Simulation summary

Calculations on TlBi3O4Br2 [Amm2, #38] with r2SCAN shifted to the HSE06 gap yield a long-wavelength refractive index of 2.34, a high-frequency dielectric constant ε_∞ of 5.47, an index of refraction n for 589 nm light of 2.46, a long-wavelength birefringence of 0.132, an optical anisotropy Δn (589 nm) of 0.150 and a direct-transition absorption onset at α = 1 × 10⁴ cm⁻¹ of 2.98 eV.